Computed values

As1 Bi4 La8 Te3 (No. 166) was studied in r2SCAN+rVV10, where its mean Bader charge on lanthanum atoms equals 1.55 e, its mean Bader charge on bismuth atoms equals -1.60 e, its mean Bader charge on arsenic atoms equals -1.79 e and its mean Bader charge on tellurium atoms equals -1.40 e.
Within r²SCAN, Al1 Ba3 Zn3 (No. 12) is found to have a nearest-neighbour bond length d(Zn–Al) of 2.66 angstrom, a NN Zn–Zn separation of 2.66 angstrom and a nearest-neighbour bond length d(Ba–Zn) of 3.36 angstrom.